PET-OMat-S (machine-learned potential) predicts that orthorhombic Ag2 Al6 Ir1 Ni1 [Amm2] has an E_f of -0.28 eV per atom.
PET-OMat-S (machine-learned potential) predicts that trigonal Co3 Ni2 [P-3m1] has an E_f of 0.00 eV per atom.
optB88-vdW predicts that orthorhombic Mo1 S4 Sn1 [Pmma] (remark: doubtful: it includes the strain energy of another functional's geometry) has an E_f of -0.57 eV per atom.
PET-OMAD-S (machine-learned potential) gives Mo3WTi2C6 [P-3m1] an E_f of -0.29 eV per atom.